Computed values

Task: estimate the DFT-PBEsol result for delta-SnAu (+2% biaxial strain in the (10-10) plane) (remark: doubtful).
Answer: energy relative to the unstrained cell 3.644 meV/atom

Q: What does PET-MAD-S 1.6 (machine-learned potential) give for Gd2Co7-type Ni7La2 (-2% biaxial strain in the (0001) plane)?
A: The energy relative to the unstrained cell is 8.322 meV/atom and the mean in-plane stress, positive in tension is -4.684 GPa.

Task: estimate the PET-OMAD-S (machine-learned potential) result for ordered Hf0.5Zr0.5O2 (space group P2_1) (-0.8% biaxial strain in the (100) plane).
Answer: energy relative to the unstrained cell 1.729 meV/atom and mean in-plane stress, positive in tension -2.979 GPa

Task: estimate the GFN1-xTB (tight binding) result for AlAs (+4.5% uniaxial strain along [001], other dimensions held).
Answer: energy relative to the unstrained cell 11.88 meV/atom and uniaxial stress, positive in tension 3.835 GPa

Q: What does DFT-PBEsol give for cubic AlLaO3 (space group Pm-3m) (+1% biaxial strain in the (001) plane)?
A: The energy relative to the unstrained cell is 2.553 meV/atom and the mean in-plane stress, positive in tension is 3.835 GPa.

Q: What does DFT-PBEsol give for a nanosheet of ordered GaSe0.25S0.75 (+1.6% uniaxial strain in its plane, at right angles to a shortest lattice vector, other dimensions held)?
A: The energy relative to the unstrained cell is 1.542 meV/atom and the uniaxial stress, positive in tension is 1.244 N/m.

Task: estimate the rigid-ion Morse (force field) result for ZnCoO2 (space group P3m1) (+1.2% biaxial strain in the (0001) plane).
Answer: energy relative to the unstrained cell 1.649 meV/atom and mean in-plane stress, positive in tension 1.833 GPa

Q: What does CHGNet 0.3.0 (machine-learned potential) give for Ti2ZrHfO8 (space group C222) (-2% biaxial strain in the (100) plane)?
A: The energy relative to the unstrained cell is 4.754 meV/atom and the mean in-plane stress, positive in tension is -2.903 GPa.

Q: What does PET-OMAD-S (machine-learned potential) give for NbZr3O8 (space group P-4m2) (-3% biaxial strain in the (001) plane)?
A: The energy relative to the unstrained cell is 35.92 meV/atom and the mean in-plane stress, positive in tension is -17.79 GPa.

Q: What does rVV10 give for GeBi2Te4 (space group R3m) (-1.5% biaxial strain in the (0001) plane)?
A: The energy relative to the unstrained cell is 3.064 meV/atom and the mean in-plane stress, positive in tension is -0.973 GPa.

Q: What does DFT-PBEsol give for VTi3O8 (space group Cm) (+2% biaxial strain in the (001) plane, other dimensions held) (remark: doubtful)?
A: The energy relative to the unstrained cell is 12.53 meV/atom.

Task: estimate the PBE+D3(BJ) result for 3C-SiC (+2% biaxial strain in the (001) plane, other dimensions held).
Answer: energy relative to the unstrained cell 13.01 meV/atom and mean in-plane stress, positive in tension 9.733 GPa

Q: What does MACE-MPA-0 (machine-learned potential) give for ordered Hf0.5Ti0.5N (space group P3m1) (-1% uniaxial strain along [1-100])?
A: The energy relative to the unstrained cell is 1.187 meV/atom and the uniaxial stress, positive in tension is -3.568 GPa.

Task: estimate the vdW-DF-cx result for 4H-Ag (space group P63/mmc) (+2.4% biaxial strain in the (0001) plane, other dimensions held) (remark: doubtful).
Answer: energy relative to the unstrained cell 14.05 meV/atom

Task: estimate the DFT (LDA) result for NbBa2ScO6 (space group P4/mmm) (+1.6% biaxial strain in the (001) plane, other dimensions held).
Answer: energy relative to the unstrained cell 8.532 meV/atom and mean in-plane stress, positive in tension 6.397 GPa

Q: What does MACE-MPA-0+D3(BJ) (machine-learned potential) give for Mo2S3Se (space group R3m) (-3% biaxial strain in the (0001) plane, other dimensions held)?
A: The energy relative to the unstrained cell is 38.37 meV/atom and the mean in-plane stress, positive in tension is -12.23 GPa.

Task: estimate the SevenNet-l3i5 (machine-learned potential) result for Zr3Si5C8 (space group P3m1) (+2% uniaxial strain along [0001]).
Answer: energy relative to the unstrained cell 3.709 meV/atom and uniaxial stress, positive in tension 4.632 GPa

Task: estimate the SevenNet-l3i5 (machine-learned potential) result for AlFeBi2O6 (space group R-3) (+2% biaxial strain in the (0001) plane).
Answer: energy relative to the unstrained cell 8.055 meV/atom and mean in-plane stress, positive in tension 5.298 GPa

Task: estimate the rigid-ion Morse (force field) result for ZrGe2SiO8 (space group C2) (+3% biaxial strain in the (001) plane, other dimensions held).
Answer: energy relative to the unstrained cell 3.124 meV/atom and mean in-plane stress, positive in tension 0.906 GPa

Q: What does PET-OMAD-S (machine-learned potential) give for AlInCO (space group P3m1) (+1.2% biaxial strain in the (0001) plane)?
A: The energy relative to the unstrained cell is 2.687 meV/atom and the mean in-plane stress, positive in tension is 2.517 GPa.

Task: estimate the DFT-PBEsol result for Sn2In3 (space group Fmmm) (+0.8% biaxial strain in the (001) plane) (remark: doubtful).
Answer: energy relative to the unstrained cell 0.553 meV/atom

Task: estimate the PET-OMAD-S (machine-learned potential) result for PbSnCa4O8 (space group P2/m) (-3% biaxial strain in the (100) plane).
Answer: energy relative to the unstrained cell 18.46 meV/atom and mean in-plane stress, positive in tension -7.751 GPa

Q: What does DFT-PBEsol give for Ge2Sb2Se5 (space group Cm) (+0.8% biaxial strain in the (010) plane)?
A: The energy relative to the unstrained cell is 0.864 meV/atom and the mean in-plane stress, positive in tension is 0.716 GPa.

Q: What does DFT-PBEsol give for a nanosheet of ZrHf2S6 (-2% biaxial strain in its plane) (remark: doubtful)?
A: The energy relative to the unstrained cell is 9.920 meV/atom.

Task: estimate the PBE+D3(BJ) result for BeIBr (space group Ima2) (-2.4% biaxial strain in the (001) plane).
Answer: energy relative to the unstrained cell 2.760 meV/atom and mean in-plane stress, positive in tension -0.628 GPa

Q: What does MACE-MPA-0 (machine-learned potential) give for B4N3As (space group Pmm2) (+1% biaxial strain in the (100) plane)?
A: The energy relative to the unstrained cell is 2.979 meV/atom and the mean in-plane stress, positive in tension is 6.090 GPa.

Task: estimate the DFT-PBEsol result for ZnMgSiO4 (space group Imma) (+1.6% biaxial strain in the (001) plane).
Answer: energy relative to the unstrained cell 2.937 meV/atom and mean in-plane stress, positive in tension 3.123 GPa

Q: What does DFT (LDA) give for Cd4Hg2STe5 (space group P3m1) (-1% uniaxial strain along [0001])?
A: The energy relative to the unstrained cell is 0.569 meV/atom and the uniaxial stress, positive in tension is -0.568 GPa.

Q: What does PET-MAD-S 1.6 (machine-learned potential) give for a nanosheet of Tl4O3 (-1% biaxial strain in its plane)?
A: The energy relative to the unstrained cell is 0.401 meV/atom and the mean in-plane stress, positive in tension is -0.406 N/m.

Task: estimate the MACE-MPA-0 (machine-learned potential) result for CrWB8 (space group C2/m) (+1.2% biaxial strain in the (001) plane).
Answer: energy relative to the unstrained cell 4.388 meV/atom and mean in-plane stress, positive in tension 7.125 GPa

Task: estimate the PET-OMat-S (machine-learned potential) result for Ni2Pt2GeSi3 (space group Pm) (+0.8% biaxial strain in the (100) plane).
Answer: energy relative to the unstrained cell 0.957 meV/atom and mean in-plane stress, positive in tension 1.295 GPa

Q: What does DFT-PBEsol give for Ba2STe (space group R-3m) (+0.75% biaxial strain in the (0001) plane)?
A: The energy relative to the unstrained cell is 0.655 meV/atom and the mean in-plane stress, positive in tension is 0.420 GPa.